{"compound": "amorphous SiO2 with 4.1 OH per nm²", "system": "(tert-butylimido)tris(dimethylamido)tantalum adsorbed, 1.45 nm² cell", "method": "rev-vdW-DF2//r²SCAN+rVV10", "remark": "not checked against measurements; one patch of a glass that a learned potential made; the slab has a lower form", "E_ads of the molecule (negative = bound) [eV]": -1.31}